When the gas-phase reaction Al(N(CH3)2)2(iPr-amd) → Al(CH3CH(CH3)NC(CH2)NCH(CH3)CH3)(N(CH3)2) + HN(CH3)2 (iPr-amd: N,N'-diisopropylacetamidinate) is calculated with PBE0-D3(BJ) (remark: the same calculation in ωB97M-V missed its lab check on main-group barriers; the saddle lies below the separated products), the ΔH‡ at 298 K for one step is 161.7 kJ/mol and the activation entropy at 298 K and 1 bar (one step) is -41 J/(mol K).
When the vapor-phase reaction between Ni(dmap)2 and a free H atom that yields Ni(CH3N(CH3)CH2CH(CH2)O)(dmap) and H2 (dmap: 1-dimethylamino-2-propoxide) is calculated with PBE0-D3(BJ)//ωB97X-D3(BJ) (remark: the same calculation in ωB97M-V missed its lab check on activation energies; spin-contaminated), the enthalpy of activation at 298 K (doublet pathway, from separated reactants) is 25.0 kJ/mol.
We ran PW6B95-D3(BJ)//ωB97X-D3(BJ) on the gas-phase reaction Ru(tmm)(CO)2 + HOSiH2OSiH2OH → RuH(OSiH2OSiH2OH)(tmm)(CO)2 (second reactant: a molecular model of a pair of neighbouring silanols; surface modeled: silica; tmm: trimethylenemethane) (remark: not checked against measurements; the saddle lies below the product; a proton relay through the neighboring OH wasn't searched, and can be far lower) and found that its ΔH‡(298 K) relative to separated reactants on the singlet surface is 73.2 kJ/mol.
We ran PBE0-D3(BJ)//ωB97X-D3(BJ) on the gas-phase oxidative addition Ru(C2H5)Cp(CO) + HCl → RuH(C2H5)CpCl(CO) (remark: the same calculation in ωB97M-V missed its lab check on activation energies) and found that its ΔH‡(298 K) relative to separated reactants on the singlet surface is 29.6 kJ/mol.
We ran PBE0-D3(BJ)//ωB97X-D3(BJ) on the formation of Zn(N(CH3)2)(CH3) and SiH3CH3 from Zn(CH3)2 and SiH3N(CH3)2 by gas-phase ligand exchange (remark: not checked against measurements) and found that its ΔH‡(298 K) relative to separated reactants on the singlet surface is 72.8 kJ/mol.
We ran CCSD(T)//ωB97X-D3(BJ) on the gas-phase ligand-exchange reaction Ga(CH3)3 + BCl3 → Ga(CH3)2Cl + BCl2CH3 (remark: not checked against measurements; its basis overbinds saddles with such heavy atoms, so the barrier is probably too low) and found that its ΔH‡(298 K) relative to separated reactants on the singlet surface is 20.7 kJ/mol.
When the gas-phase addition of NH3 to MoO2Br2 to form MoO(NH2)(OH)Br2 is calculated with CCSD(T)//ωB97X-D3(BJ) (remark: not checked against measurements; its basis overbinds saddles with such heavy atoms, so the barrier is probably too low), the ΔH‡(298 K) relative to separated reactants on the singlet surface is 104.4 kJ/mol.
We ran PW6B95-D3(BJ)//ωB97X-D3(BJ) on the gas-phase oxygen transfer Ru(tmm)(CO)2 + N2O → RuO(tmm)(CO)2 + N2 (tmm: trimethylenemethane) (remark: the same calculation in ωB97M-V missed its lab check on activation energies) and found that its ΔH‡(298 K) relative to separated reactants on the singlet surface is 128.5 kJ/mol.
When the gas-phase reaction TiCl3(NMe2) → TiHCl3 + MeN=CH2 is calculated with ωB97M(2)//PBE0-D3(BJ) (remark: not checked against measurements; the saddle lies below the separated products), the enthalpy of activation, ΔH‡, at T = 298 K for one step is 219.4 kJ/mol.
When the gas-phase reaction AsH2(NEtMe) → AsH2(NHMe) + C2H4 is calculated with r2SCAN-D4//PBE0-D3(BJ) (remark: not checked against measurements), the enthalpy of activation, ΔH‡, at T = 298 K for one step is 253.8 kJ/mol.
We ran CCSD(T)//PBE0-D3(BJ) on the gas-phase reaction Ru(Me-amd)2(CO)2 + H2 → RuH(Me-amd)(CO)2 + HMe-amd (Me-amd: N,N'-dimethylacetamidinato) (remark: not checked against measurements; oxidative addition wasn't searched) and found that its ΔH‡ (298 K), one step, relative to separated reactants is 100.9 kJ/mol.
We ran r2SCAN-D4//ωB97X-D3(BJ) on the gas-phase addition of Si2H6 to MoO2Br2 to form MoO(SiH3O)(SiH3)Br2 (remark: not checked against measurements) and found that its ΔH‡(298 K) relative to separated reactants on the singlet surface is 135.9 kJ/mol.
We ran PBE0-D3(BJ) on the gas-phase reaction Ti(N(CH3)2)3Cp → Ti(CH3NCH2)(N(CH3)2)Cp + HN(CH3)2 (remark: the same calculation in ωB97M-V missed its lab check on main-group barriers; the saddle lies below the separated products) and found that its ΔH‡ at 298 K for one step is 108.3 kJ/mol and its activation entropy at 298 K and 1 bar (one step) is -24 J/(mol K).
We ran r2SCAN-D4//ωB97X-D3(BJ) on the gas-phase protolysis Al(CH3CH(CH3)O)(CH3)2 + HCOOH → Al(CH3CH(CH3)O)(HCOO)(CH3) + CH4 (remark: the same calculation in ωB97M-V missed its lab check on activation energies) and found that its ΔH‡(298 K) relative to separated reactants on the singlet surface is -84.8 kJ/mol.
We ran PBE0-D3(BJ)//ωB97X-D3(BJ) on the gas-phase ligand exchange TaF5 + SiCl4 → TaClF4 + SiCl3F (remark: not checked against measurements) and found that its ΔH‡(298 K) relative to separated reactants on the singlet surface is 56.4 kJ/mol.
We ran ωB97M(2)//PBE0-D3(BJ) on the gas-phase reaction As(OiPr)3 + NH3 → As(NH2)(OiPr)2 + iPrOH (remark: not checked against measurements; the barrier from the reactants' complex may be much higher) and found that its ΔH‡ (298 K), one step, relative to separated reactants is 107.2 kJ/mol.
We ran r2SCAN-D4//PBE0-D3(BJ) on the gas-phase reaction SiCl4 + HF → SiFCl3 + HCl (remark: not checked against measurements; the barrier from the reactants' complex may be much higher) and found that its ΔH‡ (298 K), one step, relative to separated reactants is 104.3 kJ/mol.
We ran PW6B95-D3(BJ)//ωB97X-D3(BJ) on the formation of Nb(N(CH3)2)Br4 and SiH3Br from NbBr5 and SiH3N(CH3)2 by gas-phase ligand exchange (remark: not checked against measurements) and found that its ΔH‡(298 K) relative to separated reactants on the singlet surface is 15.5 kJ/mol.
We ran r2SCAN-D4//ωB97X-D3(BJ) on the gas-phase reaction Co(CH2CHCH2)(CO)3 + HCl → CoCl(CO)3 + CH3CHCH2 (remark: the same calculation in ωB97M-V missed its lab check on activation energies; part of the path wasn't followed, so the barrier may be higher) and found that its ΔH‡(298 K) relative to separated reactants on the singlet surface is 54.8 kJ/mol.
We ran PBE0-D3(BJ) on the gas-phase reaction ZrCp2Cl2 + H2O → ZrCp2Cl(OH) + HCl (remark: not checked against measurements; the saddle lies below the separated products; the barrier from the reactants' complex may be much higher) and found that its ΔH‡ (298 K), one step, relative to separated reactants is 22.3 kJ/mol and its S(TS) − ΣS(separated reactants) at 298 K and 1 bar, one step is -156 J/(mol K).
When the gas-phase reaction Si(OEt)4 + H2S → Si(OEt)3(SH) + EtOH is calculated with ωB97M-V//PBE0-D3(BJ) (remark: not checked against measurements; the barrier from the reactants' complex may be much higher), the ΔH‡ (298 K), one step, relative to separated reactants is 121.1 kJ/mol, the Δ‡G (one step, 298 K, 1 bar, from separated reactants) is 171 kJ/mol, the Δ‡G (one step, 500 K, 1 bar, from separated reactants) is 205 kJ/mol and the Δ‡G (one step, 700 K, 1 bar, from separated reactants) is 238 kJ/mol.
When the gas-phase reaction Sn(nPr)Cl3 → SnHCl3 + propene is calculated with ωB97M-V//PBE0-D3(BJ) (remark: not checked against measurements), the enthalpy of activation, ΔH‡, at T = 298 K for one step is 287.2 kJ/mol, the single-step barrier height in Gibbs free energy at 298 K and 1 bar is 290 kJ/mol, the single-step barrier height in Gibbs free energy at 500 K and 1 bar is 291 kJ/mol and the single-step barrier height in Gibbs free energy at 700 K and 1 bar is 290 kJ/mol.
When the gas-phase reaction Ti(C5Me5)(OMe)3 → Ti(C5Me5)H(OMe)2 + HCHO is calculated with ωB97M(2)//PBE0-D3(BJ) (remark: not checked against measurements), the enthalpy of activation, ΔH‡, at T = 298 K for one step is 225.5 kJ/mol.
When the gas-phase reaction GeH3(OMe) → GeH4 + HCHO is calculated with PBE0-D3(BJ) (remark: not checked against measurements; a structure keeps a stray imaginary mode), the enthalpy of activation, ΔH‡, at T = 298 K for one step is 268.9 kJ/mol and the entropy of activation at 298 K and 1 bar (one step) is -5 J/(mol K).
When the gas-phase silylation TiCpCl3 + SiH4 → Ti(SiH3)CpCl2 + HCl is calculated with PBE0-D3(BJ)//ωB97X-D3(BJ) (remark: not checked against measurements), the ΔH‡(298 K) relative to separated reactants on the singlet surface is 167.9 kJ/mol.
When the gas-phase silylation NbF5 + SiH4 → Nb(SiH3)F4 + HF is calculated with PW6B95-D3(BJ)//ωB97X-D3(BJ) (remark: not checked against measurements), the ΔH‡(298 K) relative to separated reactants on the singlet surface is 164.6 kJ/mol.
When the gas-phase reaction Si(OH)(OtBu)3 → Si(OH)2(OtBu)2 + Me2C=CH2 is calculated with r2SCAN-D4//PBE0-D3(BJ) (remark: not checked against measurements), the enthalpy of activation, ΔH‡, at T = 298 K for one step is 208.1 kJ/mol.
We ran ωB97M-V//ωB97X-D3(BJ) on the gas-phase reaction WF6 + Si(OCH3)(OSiH3)3 → W(OSi(OSiH3)3)F5 + CH3F (second reactant: a molecular model of a methoxy group; surface modeled: silica) (remark: not checked against measurements) and found that its ΔH‡(298 K) relative to separated reactants on the singlet surface is 211.7 kJ/mol.
When the gas-phase ligand-exchange reaction SnCl4 + Si2H6 → SnHCl3 + SiH3SiH2Cl is calculated with ωB97M-V//ωB97X-D3(BJ) (remark: not checked against measurements), the ΔH‡(298 K) relative to separated reactants on the singlet surface is 127.6 kJ/mol.
When the gas-phase reaction SiFI3 → SiFI + I2 is calculated with ωB97M(2)//PBE0-D3(BJ) (remark: the same calculation in ωB97M-V missed its lab check on main-group barriers), the ΔH‡ at 298 K for one step is 327.5 kJ/mol.
We ran r2SCAN-D4//ωB97X-D3(BJ) on the gas-phase reaction HfCp2Cl2 + Si(OH)(CH3)(OSiH3)2 → Hf(OSi(CH3)(OSiH3)2)Cp2Cl + HCl (second reactant: a molecular model of a silanol beside a methyl; surface modeled: a low-k organosilicate) (remark: not checked against measurements; the saddle lies below the separated products) and found that its ΔH‡(298 K) relative to separated reactants on the singlet surface is -13.1 kJ/mol.
We ran r2SCAN-D4//PBE0-D3(BJ) on the gas-phase reaction PH2(OiPr) → PH2(OH) + propene (remark: not checked against measurements) and found that its enthalpy of activation, ΔH‡, at T = 298 K for one step is 211.8 kJ/mol.